First-principles data

an orthorhombic (Pca2_1) Hf₀.₅Zr₀.₅O₂(001) ferroelectric capacitor with O-terminated RuO₂(100) electrodes at zero bias (8 cation planes thick, ordered alloy, rutile RuO2 strained to fit the film, abrupt single-domain model, polarization counted from cubic fluorite, with 1/2 N added for each outermost cation at its top interface) was studied in r2SCAN+rVV10 (remark: not checked against measurements; sensitive to spin; such voltages were far off in lab checks, mostly with the wrong sign), where its built-in voltage (top electron barrier minus bottom, at zero displacement field) equals 0.65 V.